Relaxed structures from a DFT study of the gas-phase protolysis MoCp2Cl2 + HCOOH → Mo(HCOO)CpCl2 + CpH

They can include metastable forms and fragments. Learned potentials proposed many of the starting structures.

A free molecule (6 C, 2 Cl, 6 H, 1 Mo and 2 O atoms, triplet), relaxed in ωB97X-D3(BJ):
17
pbc="F F F"
Mo -0.597 0 0.51
C 0.553 -1.311 -1.07
H 0.791 -2.352 -0.853
C 1.33 -0.177 -0.734
H 2.288 -0.18 -0.216
C 0.612 0.991 -1.152
H 0.919 2.022 -0.985
C -0.596 0.571 -1.766
H -1.383 1.221 -2.146
C -0.641 -0.842 -1.697
H -1.47 -1.467 -2.024
Cl -2.137 1.664 0.997
Cl -2.263 -1.602 0.689
O 0.015 -0.687 2.458
C 0.671 0.372 2.655
H 1.183 0.558 3.616
O 0.725 1.219 1.717

A free molecule (6 C, 2 Cl, 6 H, 1 Mo and 2 O atoms, singlet), relaxed in ωB97X-D3(BJ):
17
pbc="F F F"
Mo 0.431 -0.314 0.577
C -0.534 1.557 -0.267
H 0.048 2.478 -0.279
C -0.515 0.531 -1.262
H 0.053 0.545 -2.191
C -1.362 -0.527 -0.806
H -1.523 -1.484 -1.301
C -1.916 -0.135 0.446
H -2.551 -0.752 1.08
C -1.409 1.139 0.777
H -1.587 1.674 1.708
Cl 1.099 0.734 2.54
Cl -0.082 -2.216 1.807
O 2.347 0.304 -0.168
C 2.503 -0.817 -0.733
H 3.438 -1.058 -1.27
O 1.561 -1.658 -0.657

The reactants' complex (11 C, 2 Cl, 12 H, 1 Mo and 2 O atoms, singlet), relaxed in ωB97X-D3(BJ):
28
pbc="F F F"
Mo 0.23 -0.862 0.08
C -0.895 -2.135 -1.569
H -0.47 -3.062 -1.944
C -1.672 -2.001 -0.386
H -2.034 -2.817 0.236
C -1.951 -0.6 -0.237
H -2.598 -0.155 0.515
C -1.284 0.122 -1.276
H -1.291 1.2 -1.424
C -0.654 -0.854 -2.103
H -0.014 -0.644 -2.957
C 0.538 -1.363 2.275
H 0.584 -2.404 2.585
C 1.635 -0.572 1.793
H 2.657 -0.919 1.657
C 1.152 0.742 1.507
H 1.731 1.563 1.094
C -0.231 0.755 1.733
H -0.887 1.598 1.524
C -0.608 -0.543 2.216
H -1.616 -0.854 2.488
Cl 1.573 -2.88 -0.165
Cl 2.051 0.065 -1.287
O -0.187 3.133 -0.367
C 0.57 3.647 -1.158
H 0.529 4.723 -1.425
O 1.542 3.043 -1.82
H 1.601 2.074 -1.586
